Computed values

formula	space group	case	method	indium-115 quadrupole coupling constant eQV_zz/h [MHz]	site spin magnetisation (Voronoi-cell integration) [electrons]
bixbyite In2O3	Ia-3	Mg on In's site next to N on O's site, charge +2, spin 1, on the In site with 6 O at a mean 2.19 Å, about C1 symmetry, nucleus: In with 5 O at 2.10 to 2.17 Å, 3.47 Å from the atom with the most spin	PBEsol on HSE06 geometries	231	0.009